Computed values

IrSi (Pnma), isolated 1.26 nm thick (001) slab, 16 atomic layers thick, terminated on each side by Si 0.89 Å above the next Ir plane before relaxation, current in the [010] direction at 300 K by PBEsol on rescaled r2SCAN geometries (remark: not checked against measurements) => ballistic conductance per width 11.3 G₀/nm, ballistic conductance per cross-sectional area 0.700 ×10¹⁵ S/m², ratio to the bulk's ballistic conductance per area 1.01, ratio to the bulk's conductivity (at the same constant relaxation time) 0.822
Cu (Fm-3m), isolated 1.14 nm thick (110) slab, 9 atomic planes, ordered array of 5.5 O adatoms per nm² on the upper surface, at 300 K, current flow in the [1-10] direction by DFT (r2SCAN) (remark: not checked against measurements) => ballistic conductance per width (Fermi level shifted by -0.2 eV) 8.35 G₀/nm, ballistic conductance per width (Fermi level shifted by -0.1 eV) 8.92 G₀/nm, ballistic conductance per width (Fermi level shifted by +0.1 eV) 10.3 G₀/nm, ballistic conductance per width (Fermi level shifted by +0.2 eV) 9.96 G₀/nm
Ta2Si (I4/mcm), isolated 1.03 nm thick (100) slab, 10 atomic layers thick, Si-terminated top and bottom, current in the [010] direction at 300 K by PBEsol + non-self-consistent spin-orbit coupling on rescaled r2SCAN geometries (remark: not checked against measurements) => ballistic conductance per width (Fermi level shifted by -0.2 eV) 4.05 G₀/nm, ballistic conductance per width (Fermi level shifted by -0.1 eV) 3.72 G₀/nm, ballistic conductance per width (Fermi level shifted by +0.1 eV) 3.42 G₀/nm, ballistic conductance per width (Fermi level shifted by +0.2 eV) 4.05 G₀/nm
NbSi2 (P6222), isolated 1.1 nm thick (0001) slab, conduction along [10-10] at 300 K, 5 atomic planes thick by DFT (r2SCAN) (remark: not checked against measurements) => ballistic conductance per width (Fermi level shifted by -0.2 eV) 7.46 G₀/nm, ballistic conductance per width (Fermi level shifted by -0.1 eV) 7.55 G₀/nm, ballistic conductance per width (Fermi level shifted by +0.1 eV) 6.62 G₀/nm, ballistic conductance per width (Fermi level shifted by +0.2 eV) 6.51 G₀/nm
Pd2Si (P-62m), isolated 0.9 nm thick (0001) slab, film of 5 atomic layers at 300 K, two Pd/Si surface layers, each 1.75 Å from the adjacent Pd/Si layer as cleaved, current flow parallel to [11-20] by RPBE on rescaled r2SCAN geometries (remark: not checked against measurements) => ballistic conductance per width (Fermi level shifted by -0.2 eV) 4.27 G₀/nm
RhSi (Pnma), isolated 1.28 nm thick (001) slab, 16 atomic layers thick, terminated on each side by Si 0.93 Å above the next Rh plane before relaxation, current in the [100] direction at 300 K by PBEsol on rescaled r2SCAN geometries (remark: not checked against measurements) => ballistic conductance per width (Fermi level shifted by -0.2 eV) 2.83 G₀/nm, ballistic conductance per width (Fermi level shifted by -0.1 eV) 2.71 G₀/nm, ballistic conductance per width (Fermi level shifted by +0.1 eV) 3.54 G₀/nm, ballistic conductance per width (Fermi level shifted by +0.2 eV) 3.87 G₀/nm
TaN (Fm-3m), isolated 1.87 nm thick (110) slab, conduction along [001] at 300 K, 12 atomic planes thick by DFT (r2SCAN) (remark: not checked against measurements; magnetic here, unlike the bulk, perhaps spuriously) => ballistic conductance per width (Fermi level shifted by -0.2 eV) 16.9 G₀/nm, ballistic conductance per width (Fermi level shifted by -0.1 eV) 15.8 G₀/nm, ballistic conductance per width (Fermi level shifted by +0.1 eV) 14.4 G₀/nm, ballistic conductance per width (Fermi level shifted by +0.2 eV) 13.5 G₀/nm
AlPt (P213), isolated 3.1 nm thick (110) slab, conduction along [1-10] at 300 K, slab of 54 atomic layers cleaved to leave Al 0.65 Å above the underlying Al/Pt plane on each face by RPBE on rescaled r2SCAN geometries (remark: not checked against measurements) => ballistic conductance per width (Fermi level shifted by -0.2 eV) 12.9 G₀/nm, ballistic conductance per width (Fermi level shifted by -0.1 eV) 11.7 G₀/nm, ballistic conductance per width (Fermi level shifted by +0.1 eV) 10.9 G₀/nm, ballistic conductance per width (Fermi level shifted by +0.2 eV) 9.65 G₀/nm
AlOs (Pm-3m), isolated 3.15 nm thick (100) slab, 21 atomic layers thick, Al-terminated top and bottom, current in the [010] direction at 300 K by PBEsol on rescaled r2SCAN geometries (remark: not checked against measurements) => ballistic conductance per width (Fermi level shifted by -0.2 eV) 51.2 G₀/nm, ballistic conductance per width (Fermi level shifted by -0.1 eV) 47.9 G₀/nm, ballistic conductance per width (Fermi level shifted by +0.1 eV) 41.8 G₀/nm, ballistic conductance per width (Fermi level shifted by +0.2 eV) 37.9 G₀/nm
AlCu3 (Pmmn), isolated 1.34 nm thick (001) slab, 12-layer slab, symmetric Al/Cu termination with the cut plane 0.77 Å above the nearest Cu layer beneath it, a shorter than b, T = 300 K, transport along [010] by DFT (r2SCAN) (remark: not checked against measurements) => ballistic conductance per width (Fermi level shifted by -0.2 eV) 13.2 G₀/nm, ballistic conductance per width (Fermi level shifted by -0.1 eV) 12.4 G₀/nm, ballistic conductance per width (Fermi level shifted by +0.1 eV) 13.8 G₀/nm, ballistic conductance per width (Fermi level shifted by +0.2 eV) 14.0 G₀/nm
Al3Pd2 (P-3m1), isolated 3 nm thick (10-10) slab, 25 atomic layers thick, Al-terminated top and bottom, current in the [0001] direction at 300 K by PBEsol on rescaled r2SCAN geometries (remark: not checked against measurements) => ballistic conductance per width 13.3 G₀/nm, ballistic conductance per cross-sectional area 0.346 ×10¹⁵ S/m², ratio to the bulk's ballistic conductance per area 0.752, ratio to the bulk's conductivity (at the same constant relaxation time) 0.700
Re (P63/mmc), free-standing 4.02 nm thick (0001) film, 18 atomic layers, 300 K, current along [11-20] by DFT (r2SCAN) (remark: not checked against measurements; a lower magnetic state may have been missed) => ballistic conductance per width (Fermi level shifted by -0.2 eV) 63.5 G₀/nm, ballistic conductance per width (Fermi level shifted by -0.1 eV) 56.3 G₀/nm, ballistic conductance per width (Fermi level shifted by +0.1 eV) 49.0 G₀/nm, ballistic conductance per width (Fermi level shifted by +0.2 eV) 49.5 G₀/nm